First-principles data

r²SCAN gives orthorhombic MgAu$_{2}$(SO$_{4}$)$_{4}$ in Fdd2 a quadrupole coupling size (Au) of 75.1 MHz and a highest NQR line (Au) of 41.6 MHz.